SevenNet-0 (machine-learned potential) gives CaClPS2Zn3 (space group Immm, #71) (remark: doubtful: the cell and its end members may not have kept one structure) an enthalpy of mixing ΔH_mix from the I4/mmm end members Ca4PS2Cl and Zn4PS2Cl of 21.25 meV per atom.